First-principles data

transition-state theory on optB88-vdW//r2SCAN+rVV10 (no better than guessing on published processes) run on bare Cu(111) versus amorphous Al2O3 with 7.2 OH per nm², initial uptake of HfCl4 after the inhibitor pyridine (100 Pa; a layer with a one-molecule gap in each cell wherever it stays), precursor at 10 Pa (remark: r2SCAN+rVV10 missed its lab check on sticking probabilities; first steps on ideal surfaces, not a film's selectivity; one patch of a glass that a learned potential made; the limits are for a further step that takes 1 s or no time; the slab has a lower form; this approach missed its lab check on selectivity; uptake on Al2O3 may be too high; uptake on Cu(111) is rough) finished: lower bound on log10(r_uptake on Cu(111) / r_uptake on Al₂O₃) at 150 °C = -8.1, lower bound on log10(r_uptake on Cu(111) / r_uptake on Al₂O₃) at 250 °C = -9.6, lower bound on log10(r_uptake on Cu(111) / r_uptake on Al₂O₃) at 350 °C = -10.6, upper limit of the common logarithm of the uptake rate on Cu(111) divided by that on Al₂O₃, 150 °C = 0.0, upper limit of the common logarithm of the uptake rate on Cu(111) divided by that on Al₂O₃, 250 °C = 0.0, upper limit of the common logarithm of the uptake rate on Cu(111) divided by that on Al₂O₃, 350 °C = 0.0
LAK on r2SCAN geometries run on amorphous In-Ga-Zn oxide (In:Ga:Zn = 5:1:6), Zn atom (bonded to 4 O; 3.84 Å from the defect) at an O vacancy holding one H (charge +1; as H on metal; the missing O was bonded to 3 In; nearest metals In at 2.1 Å, In at 2.3 Å, In at 2.6 Å, In at 2.9 Å and In at 3.3 Å) (remark: such values missed their lab check; a learned potential made the glass) finished: nuclear quadrupole coupling constant C_Q of ⁶⁷Zn = 16.6 MHz
HSE run on quartz (silicon dioxide) in P3₂21, pair made of a tin-for-silicon substitution and an oxygen vacancy (Sn_Si–V_O), charge +1, spin 1/2, about C1 symmetry, nucleus: O with 1 Si at 1.60 Å and 1 Sn at 1.93 Å, 1.93 Å from the atom with the most spin (remark: this charge is never the stable one) finished: isotropic hyperfine parameter a for ¹⁷O = -63.8 MHz, anisotropic part b of the ¹⁷O hyperfine interaction (A∥ = a_iso + 2b) = -11.6 MHz, quadrupolar coupling constant χ of oxygen-17 = -5.84 MHz, asymmetry parameter of the electric-field-gradient (EFG) tensor = 0.34, atomic spin population (Voronoi partitioning) = 0.069 electrons, site-projected net spin of s character (PAW sphere) = 0.008 electrons
r2SCAN+rVV10//rev-vdW-DF2 run on CoCp2 adsorbed on Al/Co-terminated CoAl(110) (remark: the same calculation in rev-vdW-DF2 missed its lab check; the program warned about an electronic state; the slab's lower magnetic state isn't used) finished: energy of adsorption (negative = exothermic) = -1.47 eV, formation energy relative to Co(s), CH₄(g) and H₂(g) = 12.34 eV
r2SCAN with HSE06 band edges run on alpha-aluminum oxide, molybdenum-for-aluminum substitution (Mo_Al) (remark: less sure for a partly filled d or f shell; the host's gap may be too narrow) finished: E(2+/1+) - E_VBM = 2.50 eV, E_CBM - E(2+/1+) = 5.61 eV, E(1+/0) - E_VBM = 3.61 eV, donor ionization energy (1+/0) = 4.50 eV, acceptor ionization energy (0/1-) = 6.88 eV, E_CBM - E(0/1-) = 1.22 eV
HSE06-D3(BJ)//r2SCAN+rVV10 run on otherwise clean Si₀.₅Ge₀.₅(001)-(2×1), reaction H* + H* → H2(g) (recombinative desorption) at the two atoms of one dimer (Si-H and Si-H), 2.46 nm² cell (remark: not checked against measurements; one random arrangement of the alloy) finished: reaction energy to the separated products = 1.97 eV, energy change of reaction up to the adsorbed products = 1.88 eV, desorption energy of the gaseous product = 0.09 eV
scalar-relativistic r2SCAN run on isolated Sr⁰–La⁰ atom pair, lowest electronic state found, the interaction energy over the bare nuclei's repulsion (remark: not checked against measurements; r2SCAN's free La atom has a configuration that isn't the lowest in CCSD(T)) finished: screening function at an interatomic distance of 1.8 Å = 0.000823, screening function at an interatomic distance of 2 Å = 0.000421, screening function at an interatomic distance of 2.2 Å = 0.000200, screening function at an interatomic distance of 2.4 Å = 8.4e-05, screening function at an interatomic distance of 2.6 Å = 1.97e-05, screening function at an interatomic distance of 2.8 Å = -2.4e-05
B2GP-PLYP-D3(BJ)//ωB97X-D3(BJ) run on gas-phase DEA channel Hf(CF₃)Cl₃ + e⁻ → HfCl₃ + CF₃⁻ (remark: not checked against measurements) finished: minimum energy thermochemically required for the reaction at 0 K = 1.48 eV
r2SCAN ΔSCF on r2SCAN+rVV10 geometries run on amorphous HfO2 with 6.7 OH per nm², surface Hf atom (bonded to 6 O, and to N of the adsorbate; 3.2 Å below the adsorbate-free surface's top heavy atom) beside intact adsorbed pyridine, coverage 0.84 per nm² (remark: its lab check passed, but had no case like this; one small patch, and a learned potential made the glass; its calibration, in a metal, may not carry over; less sure for a transition metal in a compound) finished: binding energy Eb of the hafnium 4f7/2 level with respect to the vacuum level of the surface without adsorbates (calibrated to one measured line) = 20.78 eV
HSE run on N on O's site in amorphous In-Ga-Zn oxide (In:Ga:Zn = 3:2:1), at an O site originally bonded to Ga at 1.85 Å, Ga at 1.88 Å, In at 2.20 Å, Fermi level at the conduction band minimum, against ½N2 and ½O2 (remark: a learned potential made the glass; not checked against measurements, and a related check on crystals missed; one site in one model) finished: defect formation energy, q = +1 = 5.36 eV, defect formation energy, q = -1 = 4.15 eV
r²SCAN run on (Zn, Si)-codoped w-Al₀.₇₅Sc₀.₂₅N with Zn on 2.08% and Si on 2.08% of cation sites, stress-free, one quasi-random Al34Sc12SiZnN48 cell, lowest unconstrained path found for polarization reversal in 48 formula units (remark: not checked against measurements) finished: ferroelectric switching barrier = 72.5 meV per formula unit
optB88-vdW//rev-vdW-DF2 run on dissociation of adsorbed WO₂Cl₂ into WOCl₂* and O* on Si-terminated t-WSi₂(112) (tetragonal) (remark: the same calculation in rev-vdW-DF2 missed its lab check; an earlier saddle may be higher; it probably has a faster way to split) finished: ETS − EIS, with the adsorbed reactant as initial state = 1.03 eV, TS energy vs. gas-phase reactant = -1.95 eV